rhombohedral Cl1 Cs1 F1 I1 (space group R3m, rhombohedral) by r²SCAN with spin–orbit coupling => spin-splitting energy ΔE (VB) 0.00 meV, SOC-induced conduction-band spin splitting 1 meV
triclinic C10H9N3O2S (space group P-1, triclinic) by r²SCAN with spin–orbit coupling => spin-splitting energy ΔE (VB) 0.00 meV, k-linear spin-splitting coefficient of the valence band 0.00 eV Å, SOC-induced conduction-band spin splitting 0.00 meV, linear spin-splitting coefficient of the conduction band 0.00 eV Å
rhombohedral lanthanum yttrium titanium oxide La3YTi4O14 (space group R-3m, rhombohedral) by r²SCAN with spin–orbit coupling => spin-splitting energy ΔE (VB) 0.00 meV, k-linear spin-splitting coefficient of the valence band 0.00 eV Å, SOC-induced conduction-band spin splitting 0.00 meV, linear spin-splitting coefficient of the conduction band 0.00 eV Å
triclinic H1 Li1 O5 P1 Sn1 (space group P-1, triclinic) by r²SCAN with spin–orbit coupling => spin-splitting energy ΔE (VB) 0.00 meV, k-linear spin-splitting coefficient of the valence band 0.00 eV Å, SOC-induced conduction-band spin splitting 0.00 meV, linear spin-splitting coefficient of the conduction band 0.00 eV Å